First-principles data

With hybrid DFT (HSE06), we obtain for M-type LuTaO4 (C2/c) (+1% biaxial strain in the (100) plane) a calculated band gap of 5.68 eV.